With MACE-MPA-0 (machine-learned potential), we obtain for the Rh2Cu (101) surface (I4/mcm) (film thickness 5.5 Å) a surface energy σ of 1.50 J/m^2.
With PET-OMat-S (machine-learned potential), we obtain for the (10-10) surface of ZrTaC2 (R-3m) (3.7 Å film) a surface energy σ of 2.70 J/m^2.